r2SCAN+rVV10 predicts that the ligand transfer F* + WCl6 → Cl* + WFCl5, which hands Cl to a top Hf atom (originally bonded to 6 F) on HfF4(100) facet (1.52 nm² cell) has a Bader charge of the reacting Hf atom at the transition state of 2.89 e, a Bader charge of the reacting F atom at the transition state of -0.72 e, a Bader charge of the reacting W atom at the transition state of 2.49 e and a Bader charge of the reacting Cl atom at the transition state of -0.57 e.